Simulation summary

At the PET-OMAD-S+D3(BJ) (machine-learned potential) level, C4H4As8 in No. 14 shows an atomic volume of 16 Å3/atom. According to HSE03, As2CaCo2 in No. 139 (on the lattice of YCo2As2) has a net magnetic moment μ of 0.4 Bohr magnetons per atom. At the r²SCAN level, Ba3Sr2CaPd3Ag3 in C2 shows a density of electronic states g(E) within roughly 0.4 eV on either side of the Fermi level of 0.483 states/eV per atom. According to HSE, Rb3NaAg2Bi2 in Pm has a calculated minimum direct band gap of 1.358 eV. At the GGA-PBEsol level, CrN3VZr in No. 156 shows a formation energy from the elements of -1.2 eV per atom. According to SG4, F6H8N2Ti in No. 164 (remark: doubtful) has an electron effective mass m* of 9.16 m0. At the r²SCAN level, NbO10Ta3 in No. 1 (+3% uniaxial strain along [100]) shows an energy relative to the unstrained structure of 5.367 meV/atom and a uniaxial stress (tension positive) of 5.043 GPa. At the HSE level, Sr2Pb4O4BrCl3 in P1 shows a calculated energy band gap of 3.4 eV. According to rVV10, MgS in No. 63 has an electron effective mass m* of 0.23 m0. At the WC level, RbNaMoF6 in P312 (remark: doubtful: it includes the strain energy of another functional's geometry) shows a formation energy from the elements of -2.7 eV per atom. According to r²SCAN, Ca2PdCuP2 in P-6m2 (+2% biaxial strain in the (0001) plane) has an a-axis lattice constant of 4.115 Å, a c of 8.080 Å, a calculated density of 4.373 g/cm3, a mean nearest-neighbor separation of 2.621 Å, a d_min(P–first shell) of 2.376 Å and a maximum first-shell P–neighbour separation r_max of 2.376 Å. According to AM05, Ge6S2Se3Te in No. 1 (-1% biaxial strain in the (001) plane) (remark: doubtful: the gap is so narrow that the bands may be crossed or inverted) has a calculated minimum direct band gap of 0.128 eV.